Formula  Symmetry  System  Theory  Result
HfZrTi2Si8  Amm2  neutral Si vacancy (site 4 of 6), 36-atom cell  DFT (r2SCAN)  density of states within about 0.4 eV of the Fermi level 0.268 states/eV per atom
Hf2S (dihafnium sulfide)  P6_3/mmc  neutral oxygen interstitial, supercell of 24 atoms  DFT (PBE)  largest shift of a host atom 0.079 Å